[RPBE on r2SCAN geometries] amorphous Ta2N with one added K atom, geometry-optimized from the largest cavities, site average (remark: the same calculation in r2SCAN missed its lab check; a learned potential made the glass; an estimate, as the glass settled further at some sites; single hops understate the barrier to diffusion): E_sol at the TS of the minimum-barrier hop (vs. bulk K) = 6.33 eV